Calculated properties

[vdW-DF-C09] MoGeSi (110) surface (I4mm, #107), 9.2 Å thick layer: work function = 4.23 eV